cubic CoSi$_{2}$(111) on top of monoclinic Gd$_{3}$BiO$_{3}$(001) was studied in r²SCAN+rVV10 (remark: this method failed a lab check: work of separation), where its W$_{sep}$ equals 1.34 J/m2. Within r²SCAN+rVV10, hexagonal Ta$_{2}$AlC(0001) on top of tetragonal BaSrTi$_{2}$O$_{6}$(100) [perovskite (110)] (remark: this method failed a lab check: work of separation) is found to have a W$_{sep}$ of 2.23 J/m2. Within r²SCAN with HSE06 band edges, a VPt/AlN(10$\bar{1}$0) Schottky junction (remark: this method failed its lab check) is found to have an E$_{c}$ − E$_{F}$ at the interface of 2.84 eV and an E$_{F}$ − E$_{v}$ at the interface of 2.77 eV. P-6m2 NbN(10-11) on Im-3m W(111) was studied in r²SCAN+rVV10, where its W$_{sep}$ equals 5.11 J/m2, its shortest interatomic distance across the interface equals 2.04 angstrom and its contact potential across the interface equals -0.71 eV. P63mc MgTe(10-10) on Pnma SnS(100) was studied in r²SCAN+rVV10, where its W$_{sep}$ equals 0.30 J/m2, its shortest interatomic distance across the interface equals 2.55 angstrom and its interfacial dipole equals 1.16 eV. cubic SiGe(110) covered by cubic CuBr(110), fit 2 was studied in r²SCAN+rVV10 with HSE06 band edges (remark: this method missed its lab check), where its valence-band edge of CuBr above that of SiGe equals -0.53 eV and its conduction-band edge of CuBr above that of SiGe equals 0.64 eV. Pnma NiSi(111) on Pnma SnSe(100) was studied in r²SCAN+rVV10 with HSE06 band edges (remark: this method failed a lab check: a barrier's change between two metals on one substrate), where its E$_{c}$ − E$_{F}$ at the interface equals 0.23 eV and its E$_{F}$ − E$_{v}$ at the interface equals 0.75 eV. the GaN–a-ScYO$_{3}$ interface was studied in r²SCAN with hybrid band edges (remark: a learned potential made the glass; this method failed a lab check: barrier for electrons), where its conduction-band edge of ScYO$_{3}$ above that of GaN equals 1.488 eV. Within r²SCAN+rVV10, orthorhombic HfSi$_{2}$(010) on top of cubic BaSe(100) (remark: this method failed a lab check: work of separation) is found to have a W$_{sep}$ of 0.78 J/m2. hexagonal PtSb(10$\bar{1}$0) on top of tetragonal KN$_{3}$(112) was studied in r²SCAN+rVV10 (remark: this method failed a lab check: work of separation), where its W$_{sep}$ equals 0.28 J/m2. Within r²SCAN+rVV10 with HSE06 band edges, tetragonal Zr$_{3}$GeO$_{8}$(001) covered by SiO$_{2}$(001) (P4$_{1}$2$_{1}$2) is found to have a valence-band edge of SiO$_{2}$ above that of Zr$_{3}$GeO$_{8}$ of -0.86 eV and a conduction-band edge of SiO$_{2}$ above that of Zr$_{3}$GeO$_{8}$ of 0.98 eV. Within r²SCAN+rVV10, trigonal Tm$_{2}$O$_{2}$S(0001) on top of cubic ZrO$_{2}$(111) is found to have a W$_{sep}$ of 2.39 J/m2, a shortest interatomic distance across the interface of 2.22 angstrom and an interfacial dipole of -0.85 eV. Cmcm YGe(001) on P63mc GaN(10-10) was studied in r²SCAN+rVV10 with HSE06 band edges (remark: this method failed a lab check: a barrier's change between two metals on one substrate), where its E$_{c}$ − E$_{F}$ at the interface equals 0.93 eV and its E$_{F}$ − E$_{v}$ at the interface equals 2.27 eV. zinc-blende BeTe(110) on top of cubic ZnS(110) was studied in r²SCAN+rVV10, where its W$_{sep}$ equals 1.36 J/m2, its shortest interatomic distance across the interface equals 2.08 angstrom and its interfacial dipole equals 0.14 eV. Within r²SCAN+rVV10, trigonal Mg(OH)$_{2}$(0001) on top of rutile RuO$_{2}$(101) (remark: this method missed its lab check) is found to have a film-normal component of the film material's bulk static dielectric tensor of 4.10 and a high-frequency relative permittivity ε$_{∞}$ of the film's bulk crystal along the interface normal of 2.56. bilayer TiOCl was studied in r²SCAN+rVV10 (remark: this method failed a lab check: normal stiffness), where its normal traction–separation stiffness equals 41.1 GPa/nm. P-62m Pd2Ge(10-10) on Fm-3m SrS(100) was studied in r²SCAN+rVV10 (remark: this method failed a lab check: work of separation), where its W$_{sep}$ equals 0.91 J/m2. Within r2SCAN meta-GGA, a-HfO$_{2}$ with a crystalline Ta$_{3}$WN$_{4}$ metal gate, with 2 interfacial O atoms per nm² (remark: a learned potential made the glass; this method failed its lab check) is found to have an effective work function of 4.818 eV. Within r²SCAN+rVV10 with HSE06 band edges, tetragonal MgF$_{2}$(100) covered by tetragonal Ca$_{4}$Sb$_{2}$O(001) is found to have a valence-band edge of Ca$_{4}$Sb$_{2}$O above that of MgF$_{2}$ of 7.23 eV and a conduction-band edge of Ca$_{4}$Sb$_{2}$O above that of MgF$_{2}$ of -1.03 eV. NbPtSi on Ga2AsP(001) was studied in r2SCAN meta-GGA, where its energy per unit interface area equals 1.17 J/m2. Within r²SCAN+rVV10, Pnma YScO3(001) on Fm-3m Al(110) (remark: an idealized interface; this method failed its lab check) is found to have a relaxed-ion inverse interface capacitance of 0.6 m²/F and a relaxed-ion EOT penalty of 0.2 angstrom. Within HSE06 + SOC, the junction between Zn$_{0.75}$Mg$_{0.25}$O and Zn$_{0.625}$Mg$_{0.375}$O (substrate: ZnO(0001)) is found to have a conduction-band edge of Zn0.625Mg0.375O above that of Zn0.75Mg0.25O of 0.183 eV, a calculated bandgap of Zn0.75Mg0.25O of 3.037 eV and a calculated bandgap of Zn0.625Mg0.375O of 3.341 eV. bismuth replacing silicon at the interface between NiSi$_{2}$(001) and Si(001) (1.69×10¹⁴ per cm²) was studied in r2SCAN meta-GGA (remark: an idealized interface; this method failed its lab check), where its segregation energy from bulk Si equals -0.14 eV, its interfacial segregation energy relative to bulk NiSi$_{2}$ equals -1.62 eV and its transfer energy from bulk Si to bulk NiSi$_{2}$ equals 1.48 eV. cubic BaF$_{2}$(111) on top of InSe(0001) (P6$_{3}$/mmc) was studied in r²SCAN+rVV10, where its W$_{sep}$ equals 0.22 J/m2, its shortest interatomic distance across the interface equals 3.08 angstrom and its interfacial dipole equals -0.24 eV.